First-principles data

crystal	system	method	remark	result
amorphous Si3N4, surface groups: 4.3 NH2/nm² + 4.3 NH/nm²	trichloro(propyl)silane adsorbed, in-plane cell area 1.16 nm²	transition-state theory on r2SCAN+rVV10	not checked against measurements; one patch of a glass that a learned potential made; the slab has a lower form	Arrhenius desorption activation energy of the intact molecule at 250 °C 0.57 eV; log₁₀ of the Arrhenius prefactor for desorption of the intact molecule, in s⁻¹, at 250 °C 17.5; log10 k_des (k_des in s⁻¹) for desorption of the intact molecule at 150 °C 10.6; log10 k_des (k_des in s⁻¹) for desorption of the intact molecule at 250 °C 12.0; log10 k_des (k_des in s⁻¹) for desorption of the intact molecule at 350 °C 12.8
gaseous PtCl2(CO)2	name: dicarbonyldichloroplatinum	ωB97X-D3(BJ)	-	zero-point energy EZP 0.541 eV; lowest harmonic frequency 83 1/cm; maximum harmonic vibrational wavenumber 2276 1/cm
cleavage of the VH3–H bond in gas-phase VH4	-	B2GP-PLYP-D3(BJ)//ωB97X-D3(BJ)	not checked against measurements	D_0 1.62 eV
methylated a-SiO2 (SiOCH model) with 2.8 Si-CH3 and 1.4 OH per nm²	bis(acetylacetonato)dicarbonylruthenium adsorbed on a full inhibitor layer of (dimethylamino)trimethylsilane (bound by SiMe3(NMe2) + H* → SiC3H9* + C2H7N; 0.7 per nm²), in-plane cell area 1.45 nm²	r2SCAN+rVV10	one patch of a glass that a learned potential made; the slab may have a lower form	smallest separation between an O atom of the molecule and an H atom of an inhibitor 2.53 Å; height of the precursor's Ru relative to the undisturbed layer's topmost non-H atom 0.9 Å; sum of the Bader net atomic charges over the adsorbed molecule 0.01 e
bare tungsten(110)	reaction Hf(NMe2)4 → C8H23HfN4* + H* (by C-H scission; Hf(NMe2)4 = tetrakis(dimethylamido)hafnium) at a full inhibitor layer of HCOOH (bound by HCOOH → CHO2* + ½ H2; 7.4 per nm²), less one molecule per cell,, cell footprint 1.48 nm², gas pressure set to 10 Pa	transition-state theory on rev-vdW-DF2//r2SCAN+rVV10	not checked against measurements; assumes that the H is carried off; with estimated vibrations	log10 of net reaction events per site per second at 150 °C, disregarding competing reactions -9.5; log10 of net reaction events per site per second at 250 °C, disregarding competing reactions -9.0; log10 of net reaction events per site per second at 350 °C, disregarding competing reactions -8.6
Co(CO)3(NO) on Si(100)-(2×1) with each dimer atom capped by a single Cl	undissociated, 0.85 molecules/nm²	HSE06-D3//r2SCAN+rVV10	not checked against measurements	energy of adsorption, negative when adsorption is favorable -0.33 eV
Si-Si oxidation in the SiH2(OH)-Si(OH)3 silicon cluster model by H2O2(aq)	with 3 extra water molecules treated explicitly, 1 mol L⁻¹ etchant, oxidation via a multistep mechanism	B3LYP-D4/C-PCM	this method missed its lab check	free energy difference at 25 °C between the two points that fix the ωB97M-V barrier (upper minus lower) 77.4 kJ/mol
Si2 W1	(1 1 -1) free surface, C11b structure, unreconstructed, vicinal to (110), third lowest-energy edge termination in PBEsol at midway chemical potentials, whose least coordinated atom is W with 5 neighbours, with 1 fewer Si atom per period than the crystal and its terraces would have	PBEsol	not checked against measurements	γ_surf (chemical potentials midway between the pure elements' limits) 3.26 J m-2